Ti segregating to the (21-31) twin boundary of hexagonal close-packed Ru, replacing ruthenium 2.2 Å from the grain-boundary plane, one solute atom for every 0.93 nm² by r2SCAN (remark: this method missed its lab check) => E_seg vs. substitutional solute in bulk Ru (E_seg < 0: segregation favored) -0.42 eV